Computed values

formula, symmetry, theory, result
La₄P₄SeS₃, Pmn2₁, DFT-r2SCAN, average nearest-neighbor distance around Se (CN = 5) 3.004 Å
Cu₄MnTeSe₃, Cm, DFT-r2SCAN, average nearest-neighbor distance around Se (CN = 5) 2.440 Å; average nearest-neighbor distance around Te (CN = 5) 2.588 Å